Computed values

Compound, Case, Theory, Remark, "Si 2p3/2 binding energy (referenced to the vacuum level of the adsorbate-free surface, calibrated to one measured line) [eV]", ΔBE(Si 2p3/2) vs. the substrate peak [eV], "Si 2p3/2 core-level shift excluding final-state screening, relative to the same line of the substrate [eV]", "Si 2p3/2 XPS shift due to final-state effects, measured from the substrate's own peak [eV]"
clean β-Si₃N₄(0001) slab, "surface Si atom (bonded to 3 N, and to F of the adsorbate; 0.3 Å below the adsorbate-free surface's top heavy atom; one of 3 alike) beside the adsorbed product of the step WF5* → WF4* + F* (earlier: WF6 dissociates at its bond to F), 0.67 nm⁻² coverage", r2SCAN ΔSCF on r2SCAN+rVV10 geometries, "its lab check passed, but had no case like this; the surface is metastable, as it has a lower form; the product may have lower forms", 108.10, 1.29, 1.09, 0.20